At the HSEsol level, Cs1 Lu1 Rb2 Te3 (C2/m, monoclinic) shows an E_f of -1.31 eV per atom. At the r2SCAN with the coupling to phonons level, N1 O1 Ti3 (C2/m, monoclinic) (spin-orbit: if heavy) shows a r2SCAN electronic specific heat coefficient γ, including any spin-orbit correction of 10.57 mJ/(mol K²). At the r2SCAN meta-GGA level, Y2ReAl3 (P63/mmc) shows a mass density of 6.31 g/cm^3, a ΔE vs. competing phases of -8 meV atom⁻¹, a cohesive energy Ec of 4.93 eV per atom and a density of states at the Fermi level of 0.39 per eV per atom. At the r2SCAN+rVV10 level, Sn1 Y1 Zr2 (Cmcm, orthorhombic) shows a V/N of 25.5 Å³ per atom. According to r2SCAN meta-GGA, V3N2 (R-3c) has an intrinsic resistivity at 300 K of 54.4 micro-ohm cm. According to HSE06+D3, Bi1 Sb1 Se3 (Pnma, orthorhombic) has a magnetization M of 0.00 μB per atom. At the r2SCAN meta-GGA level, Mn3 Rh13 (Im-3m, cubic) shows a K0 of 231 GPa. According to r2SCAN meta-GGA, the (110) surface of Hf3Ni3Sb4 (I-43d) (no spin) has an IP of 4.66 eV.